{"formula": "AlI3 adsorbed on Al/Ni-terminated NiAl(110) precovered with 1.2 iPr-amd per nm²", "case": "1.64 nm² cell, iPr-amd: N,N'-diisopropylacetamidinate", "xc": "rev-vdW-DF2", "remark": "a bond is so stretched that an adsorbate may be little more than its pieces; an adsorbed state may be short-lived; it may split as it lands", "net charge of the adsorbed species by Bader analysis [e]": -0.16, "Δφ on adsorption [eV]": 0.49, "largest harmonic frequency of the adsorbed species [cm-1]": 333}